Calculated properties

Task: estimate the DFT-r2SCAN result for GdCo4B in P6/mmm.
Answer: mean atoms-in-molecules (AIM) charge on Gd 1.48 e, mean atoms-in-molecules (AIM) charge on Co -0.24 e and mean atoms-in-molecules (AIM) charge on B -0.52 e

Q: What does r2SCAN+rVV10 shifted to the HSE06 gap give for Ca1 Cl6 Cs2 Sn1 in Fm-3m?
A: The photon energy at which the direct absorption coefficient reaches 10 μm⁻¹ is 4.68 eV, the α_dir(589 nm) is 0.00 per μm and the ideal PCE at 0.5 μm absorber thickness (direct transitions only) is 0.0 %.

Task: estimate the DFT-r2SCAN result for Mn4 Rh5 Zn1 in P4/mmm.
Answer: ρλ figure of merit along the worst transport axis 97.1 ×10⁻¹⁶ Ω m²

Task: estimate the r2SCAN+U shifted to the HSE06 gap result for Cd1 O4 V2 in I4_1/a.
Answer: photon energy at which the direct absorption coefficient reaches 1 μm⁻¹ 2.98 eV, computed excess of the optical onset over the energy gap 0.20 eV, photon energy at which the direct absorption coefficient reaches 10 μm⁻¹ 3.15 eV, α_dir(589 nm) 0.00 per μm and ideal PCE at 0.5 μm absorber thickness (direct transitions only) 4.5 %